DFT results

- Ba3BrCl5 in Amm2: hybrid DFT (HSE06) (remark: doubtful: it includes the strain energy of another functional's geometry) ΔE_mix vs. P-62m BaBr₂ and P-62m BaCl₂ 17.20 meV/atom
- Ba₃Br₂Cl₄ in Amm2: DFT (LDA) (remark: doubtful: it includes the strain energy of another functional's geometry) ΔE_mix vs. P-62m BaBr₂ and P-62m BaCl₂ 40.28 meV/atom